DFT results

Crystal, Case, Theory, Remark, Isotropic component of the aluminum-27 hyperfine interaction [MHz], b(²⁷Al) = (A∥ − A_iso)/2 [MHz]
AlN, "Co(Al), charge +1, spin 5/2, about C3v symmetry, nucleus: Al with 4 N at 1.88 to 1.92 Å, 3.1 Å from the atom with the most spin, mean of 3 alike", HSE, the isotropic part lacks core polarization, -0.47, 0.85
corundum (Al2O3), "Ge(Al)-C(Al) complex, charge -1, spin 1/2, about C3 symmetry, nucleus: Al with 6 O at 1.84 to 2.00 Å, 4.4 Å from the atom with the most spin, mean of 3 alike", HSE, this charge is never the stable one; the isotropic part lacks core polarization, 6.92, 0.58